Calculated properties

Calculations on Pb5S4Se (space group R-3m) with PET-OMat-S (machine-learned potential) yield a formation energy per atom of -0.55 eV per atom.

With DFT (PBEsol), we obtain for a (001) thin film of PdAl (about 7 Å thick, with Ge for the outermost Al) a work function Φ of 4.53 eV.